First-principles data

zinc-blende aluminum arsenide in F-43m, no. 216, arsenic–aluminum divacancy (V_{As}–V_{Al}) / HSE06 (remark: another spin is within 0.1 eV) / total spin moment for q = +2 2 Bohr magnetons
tetragonal CdZnSe2 in I-42d, no. 122, nickel dopant on a zinc site (Ni_{Zn}) / r²SCAN+rVV10 with HSE06 band edges / (0/+) defect level above the top of the valence band 0.29 eV / (0/+) defect level below the bottom of the conduction band 1.61 eV / (−/0) defect level above the top of the valence band 1.81 eV / (−/0) defect level below the bottom of the conduction band 0.09 eV